compound & space group & experiment & theory & lattice parameter a [Å] & unit-cell parameter c [Å] & crystal density [g/cm3] & average nearest-neighbor distance [Å] & mean S–neighbor distance (3 nearest neighbors) [Å] \\
\hline
trigonal MnS2 & P-3m1, No. 164 & MnS2 (hauerite, Pa-3): density = 3.46 g/cm³ (from specific gravity) & r2SCAN+rVV10 & 3.359 & 5.607 & 3.608 & 2.338 & 2.338 \\